Simulation summary

barium lanthanum aluminum oxide (BaLaAlO4) (I4mm, no. 107) / HSE06@PBE / theoretical lowest direct band-gap energy E_dir 4.718 eV